compound & symmetry & theory & E$_{form}$(RPA) of the compound, normalized to one Ga atom [eV] \\
\hline
YGa$_2$ & P6/mmm & derived from the RPA on formation and cohesion (on r2SCAN's orbitals) & -1.11 \\